Simulation summary

Formula; Case; Theory; Remark; Largest local magnetic moment (spin contribution) [μ_B]
delafossite silver indium oxide; substitutional Rh on the Ag site (Rh_Ag), site fraction 1/7; r2SCAN+rVV10; doubtful: differences from other cells or methods may come from unequal k-meshes, smearings or other settings; 1.427
yttrium bromide; neutral Br monovacancy (V_Br) in a sheet, supercell of 32 atoms; LDA; doubtful: the cell's symmetry or starting geometry may have kept it from a lower structure; 0.177